First-principles data

Within r²SCAN, RhPt2Au (space group R-3m) is found to have a mean field temperature of 746 K, a Curie Weiss temperature of 687 K and a magnon bandwidth of 818 meV.